DFT results

With DFT (LDA), we obtain for CoSnS$_{3}$ [R3c] (spins ferromagnetic) (remark: doubtful) a density of states within about 0.2 eV of the Fermi level of 0.557 states/eV per atom.

With revPBE, we obtain for Pt5NiSi3 [Amm2] (-3% biaxial strain in the (001) plane) a density of states within about 0.2 eV of the Fermi level of 0.218 states/eV per atom.

Calculations on CoNiGeSi [Pm] with DFT-PBE yield a density of states within about 0.2 eV of the Fermi level of 0.413 states/eV per atom.

Calculations on Ba$_{2}$Hf$_{2}$Se$_{3}$Te$_{3}$ [P$\bar{6}$m2] (at 2 GPa) with MS2 yield a density of states within about 0.2 eV of the Fermi level of 0.275 states/eV per atom.

Calculations on NaZnSb [P4/nmm] with PW91 yield a density of states within about 0.2 eV of the Fermi level of 0.105 states/eV per atom.

With DFT-r2SCAN, we obtain for AgIn [P$\bar{3}$m1] (+3% biaxial strain in the (0001) plane, other dimensions held) (remark: doubtful: the k-mesh, or the interpolation on it, may be too coarse) a density of states within about 0.2 eV of the Fermi level of 0.368 states/eV per atom and a mean Fermi velocity of 9.579 10⁵ m/s.

Calculations on LaAuSb$_{2}$ [P4/nmm] with DFT-PBEsol yield a density of states within about 0.2 eV of the Fermi level of 0.297 states/eV per atom, a shear modulus (Hill average) of 34.07 GPa, a Young's modulus (Hill average) of 88.74 GPa, an elastic constant C11 of 125.1 GPa, an elastic constant C12 of 54.38 GPa and an elastic constant C13 of 57.84 GPa.

With r2SCAN+rVV10, we obtain for bcc Fe a density of states within about 0.2 eV of the Fermi level of 0.741 states/eV per atom, a mean Fermi velocity of 4.433 10⁵ m/s, a spin polarisation near the Fermi level of -67.25 %, a largest spin moment on one atom of 2.689 μB, a Drude plasma energy (mean over directions) of 6.926 eV and a resistivity times mean free path, ρλ (mean over directions) of 6.605 10⁻¹⁶ Ω m². Measurements on it find an ordered moment of 2.18 μB (for Fe, net of 3d and 4s parts, neutron diffraction) and a plasma energy of 3.94 eV (from infrared Drude fit, optical).